DFT results

## amorphous Al2O3 sandwiched between TaN(001) electrodes, mean line of the regular Ta atoms inside the electrode in a stack
LAK ΔSCF on r2SCAN geometries results
remark: one small model of the interface; the stack has a lower, rebuilt form
ΔE_B(Ta 4f) relative to TaF5 vapor (solid referred to the Fermi level, vapor to the vacuum level): -11.68 eV